First-principles data

Tm3Au3Sb4 (I-43d) by r2SCAN, Reuss's bound at 300 K => bulk modulus in the Reuss approximation at T = 300 K from the r2SCAN meta-GGA 85.9 GPa
CaHf(BO3)2 (R-3) by r2SCAN, Reuss's bound at 300 K => bulk modulus in the Reuss approximation at T = 300 K from the r2SCAN meta-GGA 112.8 GPa
wurtzite aluminum antimonide (P63mc, no. 186) by r2SCAN+rVV10, Reuss's bound at 300 K => bulk modulus in the Reuss approximation at T = 300 K from the r2SCAN meta-GGA 56.1 GPa [measured: AlSb (zincblende, F-43m): bulk modulus = 58.2 GPa]
Ni2 Os4 Sc3 (Cmcm, no. 63) by r2SCAN, Reuss's bound at 300 K => bulk modulus in the Reuss approximation at T = 300 K from the r2SCAN meta-GGA 202.7 GPa